{"formula": "Al2AsSb", "sg": "P-4m2", "xc": "GAM", "polycrystalline shear wave velocity [km/s]": 3.022, "Debye temperature ΘD from the average sound velocity [K]": 330.6}
{"formula": "intermetallic TaMo4W", "sg": "Amm2", "xc": "PET-OMat-S (machine-learned potential)", "polycrystalline shear wave velocity [km/s]": 2.910, "Debye temperature ΘD from the average sound velocity [K]": 382.9}
{"formula": "AuAg3CsRbSb2", "sg": "Cm", "xc": "PBEsol", "polycrystalline shear wave velocity [km/s]": 1.076, "Debye temperature ΘD from the average sound velocity [K]": 109.2}
{"formula": "BaNa2HfSe3S", "sg": "Cm", "xc": "r²SCAN", "polycrystalline shear wave velocity [km/s]": 1.532, "Debye temperature ΘD from the average sound velocity [K]": 168.0}